First-principles data

hexagonal ZnAl$_{2}$PbO$_{6}$ (space group P$\bar{6}$m2) was studied in SevenNet-l3i5 (machine-learned potential), where its cell volume per atom equals 11.9 Å³/atom.
trigonal In$_{5}$BN$_{6}$ (space group P3m1) was studied in HSE06 hybrid DFT, where its calculated band gap E$_{g}$ equals 0.78 eV.
monoclinic SnGeSi$_{4}$O$_{12}$ (space group C2) (-1.6% (001) biaxial strain) was studied in DFT (PBEsol), where its cell volume per atom equals 13.2 Å³/atom.
Within DFT (PBEsol), Ba2ZrSnO6 (space group Fm-3m) is found to have a cell volume per atom of 14.3 Å³/atom.
Nb$_{2}$SC MAX phase was studied in DFT (PBE) (remark: doubtful: it includes the strain energy of another functional's geometry), where its ΔH$_{f}$ equals -0.86 eV atom⁻¹.
Within PBEsol+D3, monoclinic Sn$_{2}$SSe$_{3}$ (space group C2/m) (+2% (100) biaxial strain) (remark: doubtful: the gap is so narrow that the bands may be inverted) is found to have a directionally averaged hole effective mass (harmonic mean) of 0.557 m0.
hexagonal HfSSe (space group P6$_{3}$mc) (in the unit cell of MoSSe) was studied in DFT (PBE), where its calculated band gap E$_{g}$ equals 0.00 eV.
orthorhombic SrPbZrTiO$_{6}$ (space group Pmm2) (-1.5% uniaxial strain parallel to [001]) was studied in PET-MAD-S 1.6 (machine-learned potential), where its strain-induced change in total energy equals 0.986 meV atom⁻¹ and its σ (uniaxial, tension positive) equals -1.704 GPa.
LiH2N (space group I-4) was studied in PBE+D3(BJ), where its calculated E$_{g}$^dir equals 3.773 eV.
Within HSEsol, trigonal CuBiNF (space group P3m1) is found to have a calculated E$_{g}$^dir of 1.396 eV.
monoclinic Sc$_{3}$YB$_{2}$N$_{6}$ (space group Cm) (-3% (100) biaxial strain) was studied in GLLB-SC, where its electron effective mass equals 1.17 m0.
monoclinic CuSn$_{3}$ (space group C2/m) (external pressure of 2 GPa) was studied in DFT (PBEsol), where its average DOS within approximately ±0.2 eV of the Fermi level equals 0.443 states/eV per atom.